Computed values

r²SCAN gives an As3≡Ga• dangling bond near the Al₂O₃/In₀.₅Ga₀.₅As(110) interface (d = 0.8 Å from interface 2 into In₀.₅Ga₀.₅As, lower In₀.₅Ga₀.₅As(110)/Al₂O₃ interface) (remark: one site in one model; one charge is only metastable; the same calculation in HSE06 failed its lab check on Si and SiC) a transition level above valence band of In0.5Ga0.5As (+1/0) of 0.91 eV and a transition level above valence band of In0.5Ga0.5As (0/-1) of 0.99 eV.